Simulation summary

Calculations on Ba1 Ca1 Hg1 P2 (Cmc2_1) with HSE06 (remark: doubtful: it includes the strain energy of another functional's geometry) yield an E_form of -0.97 eV/atom.
Calculations on Ni3 Sc2 (Cmce) with r2SCAN+rVV10 yield a DOS within ~0.2 eV of EF of 0.671 states/eV per atom.
With AM05, we obtain for tetragonal CaTiO3 (I4/mcm) (+1.5% uniaxial strain along [110], other dimensions held) (remark: doubtful) an electron effective mass of 0.75 m0.
Calculations on Ni6 Pd2 Sb1 Sn3 (Pmm2) (uniaxially strained by +1% along [001]) with r2SCAN+rVV10 yield a cell volume per atom of 15.9 Å³ per atom.
Calculations on CeNiSi (P63/mmc) with SevenNet-0 (machine-learned potential) yield an elastic stiffness constant C44 of 26.28 GPa, a VRH Poisson's ratio of 0.432, a longitudinal sound speed in the polycrystalline material of 4.302 km s⁻¹, a vt (polycrystal) of 1.490 km s⁻¹ and a Debye characteristic temperature from elastic data of 189.9 K.
With MVS, we obtain for Cd7 Ru3 (Im-3m) a DOS within ~0.4 eV of EF of 0.639 states/eV per atom.
With r2SCAN+D3(BJ), we obtain for Cl6 Ga1 Tl1 (C2) an onset energy of strong light absorption (abs. coeff. 10/μm) of 3.212 eV, a reflectance at 589 nm of 12.76 %, a n at 589 nm of 2.112, a 589 nm extinction coefficient of 0.000, a n at 193 nm of 1.745 and a 193 nm extinction coefficient of 0.474.
With r2SCAN+rVV10, we obtain for ordered Cd0.2Zn0.8Se0.6Te0.4 (Cm) an electron effective mass of 0.11 m0.
Calculations on O4 S3 Y4 (Amm2) (under 3 GPa pressure) with SCAN yield a directionally averaged hole effective mass (harmonic mean) of 0.908 m0.
With r²SCAN, we obtain for Ge7Si6C (R3m) (at 8 GPa) a DOS within ~0.4 eV of EF of 0.066 states/eV per atom.
With HSE06, we obtain for Ca2Zn4AlSn3 (C222) a calculated band-gap energy of 0.00 eV.
With PET-OMat-S (machine-learned potential), we obtain for W4CoAl3 (Cm) a compression modulus of 195 GPa.